Compound & Symmetry & Method & Remark & Magnetic moment [Bohr magnetons per atom] & lab value \\
\hline
NaYbP$_{2}$S$_{6}$ & P$\bar{1}$, triclinic & GGA-PBEsol & - & 0.09 & - \\
C14 TiCr$_{2}$ & P6$_{3}$/mmc, hexagonal & optB86b-vdW & - & 0.00 & - \\
spinel MnFe2O4 & Fd-3m & r²SCAN+D4 & - & 0.71 & saturation moment per atom = 0.641 μB (spinel, polycrystal, 4.2 K, quenched from 1150 C) \\
LaIr$_{3}$ & R$\bar{3}$m, rhombohedral & GGA-PBE & - & 0.00 & - \\
α-Ca & - & B3LYP & - & 0.00 & - \\
La$_{5}$Ge$_{3}$ & P6$_{3}$/mcm, hexagonal & BEEF-vdW & - & 0.00 & - \\
Nd$_{3}$Ni$_{13}$B$_{2}$ & P6/mmm, hexagonal & HSEsol & in its own antiferromagnetic order; 4f moments left out & 0.00 & Nd3Ni13B2 (phase not stated): saturation moment per atom = 0.381 μB (4.2 K, at 9 T) \\
MgCr$_{2}$O$_{4}$ & Fd$\bar{3}$m, cubic & B3LYP & in its own antiferromagnetic order & 0.00 & - \\